DFT results

| crystal | symmetry | case | theory | remark | result |
|---|---|---|---|---|---|
| BaMgPdZn | No. 160 | V(Ba)[0] defect, 32-atom cell | DFT (r2SCAN) | - | density of states N(E) averaged over approximately EF ± 0.4 eV 0.507 states/eV per atom |
| Rb2LiTiCl6 | No. 164 | - | DFT (r2SCAN) | - | ΔHf -2.14 eV atom⁻¹ |
| (010)-oriented Rb2Au2SeTe surface | No. 38 | 14.0 Å film | hybrid DFT (HSE06) | doubtful: the cells may differ in a second way, such as a distortion that only some of them made, so their differences needn't come from the stated change | ionization potential 4.91 eV |
| CdHgZnSe3 | P1 | neutral Cd-on-Hg antisite (site 1 of 2), 24-atom cell | DFT (PBEsol) | - | average outward breathing displacement of the defect's nearest neighbours -0.017 Å; maximum change in position of a host atom 0.022 Å |
| InAl3Sb4 | Cm | (010) surface, 6.6 Å film | hybrid DFT (HSE06) | - | average distance from each atom to its closest neighbor 2.680 Å; z_max − z_min of the slab's atomic positions 5.114 Å; separation of the closest pair of atoms 2.644 Å |
| (100)-oriented CaAg2Ge2 surface | No. 139 | 8.6 Å film | PET-OMAD-S (machine-learned potential) | - | surface energy 0.92 J m-2 |
| La2Pd6Al | - | slab cut parallel to the (10-10) plane, about 10 Å thick (on the ordered crystal's own axes) | DFT (PBEsol) | - | density of states N(E) averaged over approximately EF ± 0.2 eV 0.435 states/eV per atom |
| (110)-oriented SrMg2Y surface | No. 123 | 5.6 Å film | r2SCAN+SOC | - | workfunction 3.19 eV |
| Fe3ZnAl4 | P4/mmm | neutral Zn-on-Fe antisite (site 2 of 3), 32-atom cell, from the pure elements | MACE-MPA-0 (machine-learned potential) | - | formation enthalpy 0.25 eV |
| SrCaMo2O8 | No. 82 | - | DFT (PBEsol) | - | me* 2.56 mₑ |
| YRhPt | No. 74 | Y(Pt)[0] defect, 36-atom cell, from the pure elements | DFT (r2SCAN) | - | formation enthalpy 2.05 eV |
| Ta3Nb5C4N4 | No. 8 | P(N) defect (site 4 of 4), 1 in 12 | vdW-DF2 | - | density of states N(E) averaged over approximately EF ± 0.4 eV 0.406 states/eV per atom |
| (010)-oriented SrRh2Bi2 surface | No. 11 | 7.1 Å film | MS0 | - | workfunction 3.79 eV |
| Ir2Rh | I41/amd | (001) surface, 17.2 Å film | hybrid DFT (HSE06) | - | workfunction 5.47 eV |
| Cd4SnS4Se | R3m | (11-20) surface, 7.8 Å film | hybrid DFT (HSE06) | - | theoretical bandgap energy 1.16 eV |
| Ni2Fe2CoPd2 | No. 6 | - | DFT (PBEsol) | - | atomic volume 12.1 Å3/atom |
| HfTi2N3 | No. 2 | - | DFT (r2SCAN) | - | a 3.077 Å; b-axis lattice constant 5.340 Å; cell length c 8.106 Å |
| (110)-oriented W4Mo5 surface | No. 139 | 20.0 Å film | DFT (PBEsol) | - | workfunction 4.70 eV |
| Zr3Ir4 | No. 148 | Pd(Ir) defect (14-fold site), 1 in 16 | DFT (LDA) | - | density of states N(E) averaged over approximately EF ± 0.4 eV 0.582 states/eV per atom |
| (110)-oriented Fe5Al4Si surface | No. 123 | 6.0 Å film | DFT (r2SCAN) | - | surface energy 1.94 J m-2 |
| Hg2SiGeO6 | No. 148 | - | PBEsol+D3 | - | me* 0.16 mₑ |
| (100)-oriented TiMo2Ga2 surface | No. 127 | 16.7 Å film | DFT (LDA) | - | workfunction 4.57 eV |
| W3CrB4 | Imm2 | (100) surface, 6.1 Å film | DFT (PBEsol) | - | density of states N(E) averaged over approximately EF ± 0.2 eV 0.661 states/eV per atom |
| BSe (boron monoselenide) | No. 42 | freestanding sheet, 3 layers | v2-sregTM | - | electron affinity (EA) 3.11 eV |